transition-state theory on HSE06-D3(BJ)//r²SCAN+rVV10 run on a-HfO2 with a surface OH coverage of 6.7 per nm², reaction Hf(NMe2)4 → HfC8H24N4(H)* (in which the surface's O-H bond parts, with what it took from the surface in brackets; Hf(NMe2)4 = tetrakis(dimethylamido)hafnium) at a full inhibitor layer of hexamethyldisilazane (bound by SiMe3(NHSiMe3) + H* → SiC3H9* + SiC3H11N; 2.5 per nm²), less one molecule per cell,, 1.19 nm² supercell, gas pressure 10 Pa (remark: not checked against measurements; one patch of a glass that a learned potential made; with estimated vibrations) finished: decadic logarithm of the rate coefficient in s⁻¹ for reaction out of the adsorbed state at 250 °C = 7.7
transition-state theory on ωB97M-V//r²SCAN+rVV10 run on amorphous Al2O3 with 7.2 OH per nm², carrying the product of Mo(cht)(CO)3 → Mo(cht)(CO)2* + CO, reaction Mo(cht)(CO)2* + H2 → Mo(cht)(CO)(H2)* + CO, 1.11 nm² supercell, gas pressure 10 Pa (remark: not checked against measurements; one patch of a glass that a learned potential made; the ligand could probably leave far faster unaided; the slab has a lower form) finished: decadic logarithm of the rate coefficient in s⁻¹ for reaction out of the adsorbed state at 250 °C = -1.4
transition-state theory on optB88-vdW//r²SCAN+rVV10 run on amorphous SiO2 with 4.1 OH per nm², reaction [C7H17NO2Si]H* + HfCl4 → [C7H17NO2Si]HfCl3* + HCl at a full inhibitor layer of (3-aminopropyl)triethoxysilane (bound by APTES + H* → SiC7H18NO2* + C2H6O; 1.4 per nm²), 1.45 nm² cell, gas at 10 Pa (remark: not checked against measurements; from a constrained structure, not a true saddle; one patch of a glass that a learned potential made; the products lie above the transition state; the slab has a lower form; with estimated vibrations) finished: decadic logarithm of the rate coefficient in s⁻¹ for reaction out of the adsorbed state at 250 °C = 3.0
transition-state theory on ωB97M-V//r²SCAN+rVV10 run on amorphous Si3N4 with 4.3 NH2 and 4.3 NH per nm², reaction NH2* + EtOH → OEt* + NH3 (EtOH = ethanol), 1.16 nm² cell, gas at 10 Pa (remark: r2SCAN+rVV10 missed its lab check on sticking probabilities; its edge-sharing tetrahedra may be unusually reactive; one patch of a glass that a learned potential made; the slab has a lower form; with estimated vibrations) finished: decadic logarithm of the rate coefficient in s⁻¹ for reaction out of the adsorbed state at 250 °C = -4.5